Simulation summary

Calculations on KTl2AlF6 [Fm-3m] with DFT-HSE06 yield a calculated direct gap E_g,dir of 5.891 eV.

With r²SCAN+D4, we obtain for GaAl3SbAs3 [Pmm2] a formation energy of -0.47 eV atom⁻¹.

With PET-MAD-S 1.6 (machine-learned potential), we obtain for Ir2Cu3 [C2/m] an atomic volume of 12.9 Å³ per atom.

Calculations on Sn2TeSe6 [C2/m] with DFT (LDA) yield an atomic volume of 25.5 Å³ per atom.

Calculations on LaNiCu2 [R3m] with DFT-r2SCAN yield a calculated bandgap of 0.00 eV.

With DFT-r2SCAN, we obtain for NbRhSn half-Heusler (remark: without LO-TO splitting) a highest-frequency Γ mode without LO–TO splitting of 221 cm-1.

With LAK, we obtain for Ga4Sb3P [P-43m] (under uniaxial strain of -4.5% in the [111] direction, other dimensions fixed) a total energy per atom referenced to zero strain of 21.68 meV atom⁻¹ and a uniaxial stress (+ tensile, − compressive) of -5.755 GPa.

Calculations on VRhZn [P4/nmm] (-3% (001) biaxial strain, out-of-plane dimension fixed) with DFT-HSE06 yield a lowest q = 0 optical phonon frequency ν_opt (minus sign if imaginary) of 97.69 cm-1.

Calculations on Rh3Mg2In [P-3m1] with DFT-PBEsol yield a longitudinal sound speed in the polycrystalline material of 5.353 km s⁻¹, a polycrystalline transverse sound velocity of 2.944 km s⁻¹ and a θ_D^el of 394.6 K.

With r²SCAN+D3(BJ), we obtain for HfZrSe2Te2 [Pm] an atomic volume of 28.1 Å³ per atom.

With DFT-r2SCAN, we obtain for Ag4Au2TaNbS8 [P-4m2] a lowest q = 0 optical phonon frequency ν_opt (minus sign if imaginary) of 18.01 cm-1.

With PET-OMAD-S (machine-learned potential), we obtain for In3GaAlP5 [Imm2] (remark: without LO-TO splitting) a highest-frequency Γ mode without LO–TO splitting of 419 cm-1.

With DFT (LDA), we obtain for TiRuSi [P-62m] an average DOS within approximately ±0.2 eV of the Fermi level of 0.647 states/eV per atom.

With PBEsol+DMFT, we obtain for Sn2TiS3Se3 [P3m1] a max. long-lived d moment (PM state) of 0.033 μ_B and a maximum equal-time d-shell moment of 1.430 μ_B.

Calculations on hexagonal gallium monosulfide (ε_[11-20] = +1%, uniaxial) with rVV10 yield a lowest q = 0 optical phonon frequency ν_opt (minus sign if imaginary) of 24.07 cm-1.

With DFT-HSE06, we obtain for Cs2Sn2Cl5I [Amm2] (biaxially strained by +1% in the (001) plane) (remark: without LO-TO splitting) a highest-frequency Γ mode without LO–TO splitting of 263 cm-1.

With DFT-r2SCAN, we obtain for Ca2LaFeO6 [Fm-3m] (remark: not the ground state; doubtful) a harmonic average of the effective mass of holes over crystal directions of 1.880 m0.

With DFT-r2SCAN, we obtain for monoclinic Ba2BiSbO6 (ε_[100] = +3%, uniaxial) a total energy per atom referenced to zero strain of 7.066 meV atom⁻¹ and a uniaxial stress (+ tensile, − compressive) of 4.704 GPa.

With DFT-r2SCAN, we obtain for MgCd3Te4 [P3m1] (ε_[1-100] = -1%, uniaxial) (remark: without LO-TO splitting) a highest-frequency Γ mode without LO–TO splitting of 259 cm-1.

Calculations on WHfTiO6 [P312] with DFT (LDA) yield a magnetic moment per atom of 0.14 Bohr magnetons per atom.

Calculations on CdGeAsSb [Cc] with DFT (LDA) yield a lowest q = 0 optical phonon frequency ν_opt (minus sign if imaginary) of 39.01 cm-1.

With PET-OMat-S (machine-learned potential), we obtain for TaFeRu2 [P4/mmm] an atomic volume of 14.2 Å³ per atom.

Calculations on rock-salt VC [Fm-3m] (+3.38% shear strain between [110] and [001]) with GFN1-xTB (tight binding) yield a total energy per atom referenced to zero strain of 3.094 meV atom⁻¹ and a shear stress component of 3.305 GPa.

Calculations on CaSb2S3O [Cm] with DFT (LDA) yield an effective mass of electrons of 0.48 m0.